DFT results

* Ba3 Mn3 N5 (space group P-1): r2SCAN meta-GGA electron mass (at 17° from [10−1]) 1.7 m_e, electron mass (at 21° from [101]) 3.5 m_e, electron mass (at 17° from the normal to the ac plane) 5.9 m_e
* RbCO3 (space group C2/c): r2SCAN meta-GGA electron mass (at 17° from [101]) 2.5 m_e, electron mass (along [10−1]) 12 m_e, electron mass (along b) 29 m_e
* TlYCrBr6 (space group C2): r2SCAN+U+rVV10 electron mass (at 7° from [101]) 2.3 m_e, electron mass (along b) 9.9 m_e, electron mass (at 5° from [10−1]) 29 m_e
* C6H18Cl2N2O4 (space group P1): r2SCAN+rVV10 electron mass (at 7° from a) 2.7 m_e, electron mass (at 7° from [01−1]) 15 m_e
* Na3WO3N (space group Pmn21): r2SCAN meta-GGA electron mass (along a) 0.77 m_e, electron mass (along b) 0.79 m_e, electron mass (along c) 0.90 m_e
* Ca1 H1 I2 (space group C2/m): r2SCAN+rVV10 electron mass (at 2° from c) 0.65 m_e, electron mass (along b) 0.79 m_e, electron mass (at 2° from the normal to the bc plane) 9.7 m_e
* C5H8O3S (space group P-1): r2SCAN+rVV10 electron mass (at 26° from the normal to the ac plane) 3.6 m_e, electron mass (at 25° from a) 6.7 m_e, electron mass (at 19° from c) 10 m_e
* RbAgBr6 (space group P-1): r2SCAN+rVV10 electron mass (at 18° from [11−1]) 0.13 m_e, electron mass (at 17° from [011]) 3.5 m_e
* Li2Mn2Br7 (space group C2/m): r2SCAN+U+rVV10 electron mass (at 3° from [101]) 0.99 m_e, electron mass (along b) 2.5 m_e, electron mass (at 7° from [10−1]) 3.1 m_e
* C3H6ClN3O4 (space group Cmc2_1): r2SCAN+rVV10 electron mass (along a) 3.9 m_e, electron mass (along c) 5.7 m_e, electron mass (along b) 6.7 m_e
* O6 Sr1 Te2 Tl2 (space group C2/m): r2SCAN+rVV10 electron mass (along b) 0.32 m_e, electron mass (along a) 0.54 m_e, electron mass (normal to the ab plane) 1.0 m_e
* K2 O6 Sc2 Sn1 (space group C2/m): r2SCAN meta-GGA electron mass (along b) 0.51 m_e, electron mass (at 3° from a) 0.54 m_e, electron mass (at 3° from the normal to the ab plane) 0.80 m_e
* La2 Pb1 S4 (space group I-42d): r2SCAN meta-GGA electron mass (in the ab plane) 1.0 m_e, electron mass (along c) 0.42 m_e
* Cr3 Fr1 S5 (space group C2/m): r2SCAN meta-GGA electron mass (at 17° from the normal to the ab plane) 0.84 m_e, electron mass (along b) 2.1 m_e, electron mass (at 17° from a) 5.7 m_e
* La2 Sr1 Te4 (space group Cmcm): r2SCAN+rVV10 electron mass (along a) 0.31 m_e, electron mass (along b) 0.86 m_e, electron mass (along c) 1.8 m_e
* CsLaW2O8 (space group C2/c): r2SCAN meta-GGA electron mass (at 11° from the normal to the bc plane) 2.5 m_e, electron mass (at 11° from c) 3.2 m_e, electron mass (along b) 20 m_e
* CuGaTe4Cl4 (space group P21/c): r2SCAN+rVV10 electron mass (along b) 0.34 m_e, electron mass (at 13° from the normal to the ab plane) 9.5 m_e, electron mass (at 13° from a) 14 m_e
* F8 La1 Pd2 (space group C2/m): r2SCAN meta-GGA electron mass (along b) 40 m_e, electron mass (at 18° from [10−1]) 46 m_e
* Rb2CoPt2Se4 (space group C2/m): r2SCAN+rVV10 electron mass (at 2° from [10−1]) 1.1 m_e, electron mass (along b) 1.5 m_e, electron mass (at 9° from [101]) 2.2 m_e
* C4H8Cl2GeO2 (space group C2/c): r2SCAN+rVV10 electron mass (at 3° from a) 0.58 m_e, electron mass (at 3° from the normal to the ab plane) 3.4 m_e, electron mass (along b) 4.5 m_e
* Mo1 Se4 W1 (space group P-6m2): r2SCAN+rVV10 electron mass (in the ab plane) 0.61 m_e, electron mass (along c) 0.58 m_e
* As2 Na2 Se6 Sn1 (space group P-3): r2SCAN+rVV10 electron mass (in the ab plane) 0.27 m_e, electron mass (along c) 0.35 m_e
* FrRbH2 (space group P4/mmm): r2SCAN+rVV10 electron mass (in the ab plane) 0.51 m_e, electron mass (along c) 0.48 m_e
* C6H9N3OS (space group P2_1/c): r2SCAN+rVV10 electron mass (at 5° from the normal to the ab plane) 2.3 m_e, electron mass (at 5° from a) 5.8 m_e, electron mass (along b) 6.0 m_e
* C12H13Cl3O (space group P2_1): r2SCAN+rVV10 electron mass (along b) 1.8 m_e, electron mass (along [101]) 15 m_e
* BaLaAs2S6 (space group P21/c): r2SCAN+rVV10 electron mass (along a) 0.41 m_e, electron mass (along b) 3.2 m_e, electron mass (normal to the ab plane) 4.7 m_e
* Ag1 Al1 Ca1 F6 (space group P-31c): r2SCAN meta-GGA electron mass (in the ab plane) 0.63 m_e, electron mass (along c) 0.62 m_e
* Br1 Cs4 H1 I2 (space group P2/m): r2SCAN+rVV10 electron mass (along b) 0.56 m_e, electron mass (at 3° from [101]) 0.59 m_e, electron mass (at 3° from [10−1]) 1.3 m_e
* K2 S2 Se1 Si1 (space group C2/m): r2SCAN+rVV10 electron mass (along b) 0.64 m_e, electron mass (at 22° from the normal to the ab plane) 0.65 m_e, electron mass (along [10−1]) 2.5 m_e
* Cl2 Pd1 S1 (space group P-1): r2SCAN+rVV10 electron mass (at 8° from [1−10]) 0.62 m_e, electron mass (at 7° from c) 2.5 m_e, electron mass (at 28° from [110]) 16 m_e
* C16H23NO8 (space group P1): r2SCAN+rVV10 electron mass (along a) 7.3 m_e
* Cr1 Mg2 O6 Ta1 (space group P2_1/m): r2SCAN+U electron mass (at 12° from [101]) 0.70 m_e, electron mass (at 15° from [10−1]) 1.4 m_e, electron mass (along b) 2.2 m_e